With GGA-PBE, we obtain for Ti2PbSrO6 in Fm-3m (remark: doubtful: it includes the strain energy of another functional's geometry) a formation energy of -2.68 eV per atom.
Calculations on HfPb4O6 in R-3c with GGA-PBEsol (remark: doubtful: it includes the strain energy of another functional's geometry) yield a formation energy of -1.69 eV per atom.
Calculations on ordered InSe0.625S0.375 in Cm with PBE+D3(BJ) yield a formation energy of -0.53 eV per atom.
With LDA, we obtain for ordered In0.25Ga0.5Al0.25P in Cm a formation energy of -0.39 eV per atom.